r2SCAN predicts that In2Cu2SiS6 (C2, No. 5) has a magnetic moment of 0.00 μB/atom. PBEsol gives PdHf2Sb3 (P-4m2, No. 115) a magnetic moment of 0.00 μB/atom. r2SCAN gives Mg3ZnO4 (Pm-3m) a magnetic moment of 0.00 μB/atom. r2SCAN predicts that BiCd2O6As (Cmc2_1, No. 36) has a magnetic moment of 0.00 μB/atom. r2SCAN predicts that fcc yttrium (Fm-3m, No. 225) has a magnetic moment of 0.00 μB/atom. r2SCAN+rVV10 gives Zn2Ge2As3P (C2, No. 5) a magnetic moment of 0.00 μB/atom. r2SCAN predicts that Nd5Ir2O12 (C2/m) (remark: 4f moments left out) has a magnetic moment of 0.00 μB/atom. r2SCAN+rVV10 predicts that Ag2BaSiTe4 (I222, No. 23) has a magnetic moment of 0.00 μB/atom.